DFT results

- BiSbO<sub>3</sub> (space group Pna2<sub>1</sub>), ε_[100] = +1.5%, uniaxial: PBEsol lowest optical phonon at the zone centre (negative if imaginary) 33.37 cm⁻¹, mean electronic relative permittivity 5.696, long-wavelength refractive index (mean over directions) 2.387
- Ba3SrAu2O4Br2 (space group Cm): PBEsol energy of formation -2.06 eV per atom
- GaAl<sub>4</sub>Sb<sub>5</sub> (space group I-4): PBEsol (remark: doubtful) mean electron mass 0.16 electron masses
- ScGa<sub>4</sub>AlN<sub>6</sub> (space group P3m1): r²SCAN (remark: without LO-TO splitting) top optical phonon 781 cm⁻¹